Calculated properties

- tetragonal Co$_{2}$ZrGe$_{4}$O$_{12}$ in No. 125: r²SCAN+U absolute value of eQV_zz/h at the zirconium nucleus 37.2 MHz, Zr NQR frequency ν$_{NQR}$ (highest line) 11.2 MHz, Ge-site V$_{zz}$ -8.09 ×10²¹ V/m², η of the EFG at Ge 0.35, absolute value of eQV_zz/h at the germanium nucleus 38.3 MHz, Ge NQR frequency ν$_{NQR}$ (highest line) 6.33 MHz
- rhombohedral CoRh$_{2}$GeO$_{6}$ in No. 146: r²SCAN+U absolute value of eQV_zz/h at the germanium nucleus 14.0 MHz, Ge NQR frequency ν$_{NQR}$ (highest line) 2.34 MHz
- monoclinic C$_{6}$H$_{4}$BrHgNO$_{2}$ in No. 15: r²SCAN+rVV10 absolute value of eQV_zz/h at the bromine nucleus 202 MHz, Br NQR frequency ν$_{NQR}$ (highest line) 108 MHz
- orthorhombic Sc$_{3}$MnPd$_{2}$ in No. 47: r²SCAN absolute value of eQV_zz/h at the palladium nucleus 47.8 MHz, Pd NQR frequency ν$_{NQR}$ (highest line) 14.3 MHz
- hexagonal Sc$_{3}$Hf$_{3}$MnSb$_{2}$ in No. 189: r²SCAN absolute value of eQV_zz/h at the hafnium nucleus 484 MHz, Hf NQR frequency ν$_{NQR}$ (highest line) 99.8 MHz, Mn-site V$_{zz}$ -0.93 ×10²¹ V/m², η of the EFG at Mn 0.00, absolute value of eQV_zz/h at the manganese nucleus 7.38 MHz, Mn NQR frequency ν$_{NQR}$ (highest line) 2.22 MHz
- hexagonal Sr$_{2}$NiZn$_{2}$As$_{3}$ in No. 194: r²SCAN absolute value of eQV_zz/h at the nickel nucleus 1.35 MHz, Ni NQR frequency ν$_{NQR}$ (highest line) 0.674 MHz, Zn-site V$_{zz}$ 1.42 ×10²¹ V/m², η of the EFG at Zn 0.00, absolute value of eQV_zz/h at the zinc nucleus 4.19 MHz, Zn NQR frequency ν$_{NQR}$ (highest line) 1.26 MHz
- Ba2InCrTe5 in Cmc21: r²SCAN+rVV10 absolute value of eQV_zz/h at the chromium nucleus 2.19 MHz, Cr NQR frequency ν$_{NQR}$ (highest line) 1.19 MHz
- KLiY2Te4 in Cmcm: r²SCAN+rVV10 absolute value of eQV_zz/h at the lithium nucleus 0.052 MHz, Li NQR frequency ν$_{NQR}$ (highest line) 0.030 MHz, Y-site V$_{zz}$ -1.34 ×10²¹ V/m², η of the EFG at Y 0.60